Calculated properties

Within DD-PBE0 on HSE06 geometries, the molybdenum interstitial in monoclinic hafnia (charge -3, spin 1/2, about C1 symmetry, nucleus: O with 4 Hf at 2.11 to 2.25 Å, 3.63 Å from the atom with the most spin) (remark: this charge is never the stable one) is found to have a ¹⁷O isotropic hyperfine coupling constant of -9.01 MHz, an anisotropic part b of the ¹⁷O hyperfine interaction (A∥ = a$_{iso}$ + 2b) of -2.55 MHz, an oxygen-17 quadrupole coupling constant (QCC) of -0.96 MHz and a N↑ − N↓ in the atom's Voronoi cell of 0.042 electrons.
A copper substitutional on silicon in α-quartz silicon dioxide (P3$_2$21) (charge -2, spin 1/2, about C2 symmetry, nucleus: O with 1 Si at 1.55 Å and 1 Cu at 1.87 Å, 1.87 Å from the atom with the most spin, mean of 2 alike) was studied in r2SCAN on HSE06 geometries (remark: in a test radical the isotropic part was over 25% off the all-electron value), where its ¹⁷O isotropic hyperfine coupling constant equals -24.4 MHz and its anisotropic part b of the ¹⁷O hyperfine interaction (A∥ = a$_{iso}$ + 2b) equals -11.0 MHz.